{"compound": "CaPdBN", "space_group": "No. 129", "system": "(100) surface plane, 16.8 Å slab", "method": "SCAN+rVV10", "remark": "doubtful", "WF [eV]": 3.26}
{"compound": "YNi₄Sn₆", "space_group": "No. 121", "system": "(001) surface plane, 4.6 Å slab", "method": "HSE06", "WF [eV]": 4.33}
{"compound": "Co₃Al₄", "space_group": "No. 160", "system": "(112̄0) surface plane, 5.4 Å slab", "method": "PBEsol", "WF [eV]": 4.27}
{"compound": "SrPdAl₃", "space_group": "No. 107", "system": "(100) surface plane, 6.5 Å slab", "method": "HSE06", "remark": "doubtful", "WF [eV]": 3.43}
{"compound": "La₂Pd₆P", "system": "thin film exposing the (0001) face, thickness t ≈ 11 Å (ordered-cell indices), Ni substitution at the outermost Pd sites", "method": "HSE06", "WF [eV]": 3.80}
{"compound": "BaIrIn2", "space_group": "Cmcm", "system": "(110) surface, 12.3 Å film", "method": "PBEsol", "WF [eV]": 3.93}
{"compound": "YbZnPb", "space_group": "P63mc", "system": "(10-10) surface, 16.3 Å film", "method": "GAM", "WF [eV]": 3.99}
{"compound": "YNi₂Al₂", "space_group": "No. 139", "system": "(100) surface plane, 5.9 Å slab", "method": "HSE12s+SOC", "WF [eV]": 3.99}
{"compound": "Sc₅SeS₅", "space_group": "No. 12", "system": "(100) surface plane, 10.9 Å slab", "method": "LDA", "WF [eV]": 3.74}
{"compound": "Zr₃SiN", "space_group": "No. 63", "system": "(100) surface plane, 3.4 Å slab", "method": "MGGAC", "WF [eV]": 3.33}
{"compound": "TiTa₅", "space_group": "No. 11", "system": "(100) surface plane, 10.7 Å slab", "method": "HSE06", "WF [eV]": 3.85}
{"compound": "Ba₄SbS₂", "space_group": "No. 63", "system": "(110) surface plane, 8.9 Å slab", "method": "PBEsol", "WF [eV]": 1.91}
{"compound": "PdAgZnIn", "space_group": "No. 216", "system": "(110) surface plane, 4.5 Å slab", "method": "r2SCAN", "WF [eV]": 4.20}
{"compound": "ordered TiNiGe₀.₅Si₀.₅", "space_group": "No. 26", "system": "(010) surface plane, 14.0 Å slab", "method": "LDA", "WF [eV]": 3.89}
{"compound": "Fe₅As", "space_group": "No. 65", "system": "(010) surface plane, 11.8 Å slab", "method": "HSE12s", "remark": "doubtful", "WF [eV]": 4.46}
{"compound": "Ti3TaSn2", "space_group": "P-3m1", "system": "(10-10) surface, 16.1 Å film", "method": "vdW-DF-C09", "WF [eV]": 3.97}